Calculated properties

unsupported (011) nanosheet comprising 8 cationic layers of orthorhombic Pca21-HfO₂, polar axis along c, each face with 1 × (2 N substituted for 3 O) per 37 Å² surface cell
functional: r2SCAN+rVV10
remark: not checked against measurements
spacing between cation layers 1 and 2 (counted from the polarization's positive face): 1.368 Å
spacing between cation layers 2 and 3 (counted from the polarization's positive face): 1.902 Å
spacing between cation layers 3 and 4 (counted from the polarization's positive face): 1.941 Å
spacing between cation layers 4 and 5 (counted from the polarization's positive face): 1.621 Å
spacing between cation layers 5 and 6 (counted from the polarization's positive face): 1.881 Å
spacing between cation layers 6 and 7 (counted from the polarization's positive face): 1.705 Å